formula  symmetry  case  functional  remark  result  lab value
HgV2O6  C2/m  gap: HSE06, wavelength: 193, period: 100, width: 30, height: 150  Meep, on r2SCAN with the gap of HSE06  -  wire-grid extinction ratio at 193 nm 39.9 dB; wire-grid transmittance at 193 nm 26 %  -
Cu2CdGeSeS3(001) surface  Cm  -  r2SCAN  may be polar  surface energy 0.97 J/m2  -
Sn3SbTe2(01-12) surface  P-3m1  -  r2SCAN+rVV10  -  surface energy 0.39 J/m2  -
NaPrCd2S4  P-3m1  carriers: electrons  PBEsol, with HSE06's band energies  -  electron mobility from full matrix elements, along the best axis 170 cm²/(V s); electron mobility in the basal plane, where the crystal is tetragonal, trigonal or hexagonal 170 cm²/(V s); electron mobility along c, where the crystal is tetragonal, trigonal or hexagonal 160 cm²/(V s); weighted electron mobility, the mobility times the density-of-states mass to the power 3/2 18 cm²/(V s); momentum relaxation time of electrons 23 fs; size of the Seebeck coefficient with 10¹⁸ electrons per cm³, by that model 270 μV/K  -
Mg6Cd2SeS7  P-4m2  (201) surface  r2SCAN  may be polar  surface energy 0.65 J/m2  -
InF  R3m  -  optB86b-vdW  -  calculated least direct gap 0.93 eV  -
Ir2TiAl  I4/mmm  -  r2SCAN  -  shear modulus 132 GPa; Young's modulus 337 GPa  -
δ-WN  P-6m2  no spin  r2SCAN  -  density 16.13 g/cm³; cohesive energy 6.53 eV/atom; states at Fermi level 0.492 per eV per atom  WN (hexagonal, P-6m2): density 15940 kg/m³, or 15.94 g/cm³
SrNiC2  P41  temperature: 600, bands: hse06, carriers: electrons, doping: 19  phonons at Γ and the response to a field (r2SCAN)  -  static permittivity, as AMSET was given it 15.3; polar phonon's effective energy 28 meV  -
BaSn3  P63/mmc  -  r2SCAN  -  formation energy -0.49 eV/atom  formation enthalpy -194.6 kJ/mol, or -0.5042 eV/atom
IrAlSi  Aea2  temperature: 300, carriers: holes, doping: 19  r2SCAN  -  ratio of the best axis's peak power factor with holes at 300 K by AMSET to the worst axis's at that doping 1.1; peak figure of merit with holes at 300 K for an assumed lattice 0.25; holes' deformation potential 2.1 eV; electronic permittivity, as AMSET was given it 18.0; static permittivity, as AMSET was given it 30.5  -
ZnSnN2  P-4m2  -  HSE06  -  calculated least direct gap 1.11 eV; calculated band gap with spin-orbit coupling 1.11 eV  -
TiP-type HfAs  -  -  r2SCAN  -  formation energy -1.17 eV/atom  -
Y2O2Se  I4/mmm  -  HSE06  -  calculated band gap 2.96 eV  -
LuScPt2Sb2  P-4m2  -  r2SCAN with the gap of HSE06, with independent particles  -  film's extinction coefficient k at 365 nm 2.77; film's refractive index n at 365 nm 3.26  -
PbSn3Se4  P21/m  temperature: 900, bands: hse06  Boltzmann transport at a constant relaxation time (r2SCAN's bands fitted to HSE06's, with spin-orbit coupling)  -  Seebeck coefficient without doping at 900 K -224 μV/K  -
YMgIn3SnN6  P3  -  r2SCAN  -  volume 15.4 Å³/atom  -
AlSi3C3N(010) surface  Pmm2  -  r2SCAN  may be polar  surface energy 2.56 J/m2  -
Cs2P4O11  P21212  -  HSE06  -  volume 21.7 Å³/atom  -
MgCdTe4  R-3  -  r2SCAN+rVV10  -  formation energy -0.51 eV/atom  -
FeTi6SbO16  Pmmm  -  PBEsol+U, on the structure from r2SCAN+U, of the electrons alone, at long wavelengths  -  birefringence 0.231; refractive index 2.708  -
BiInS3  Pnma  -  r2SCAN  -  density 5.69 g/cm³; energy above competing phases -7 meV/atom; cohesive energy 3.31 eV/atom  -
WC-type ZrTe  -  -  r2SCAN  -  formation energy -1.03 eV/atom  -
InAl2F7(100) surface  Pmc21  -  r2SCAN  may be polar  surface energy 1.92 J/m2  -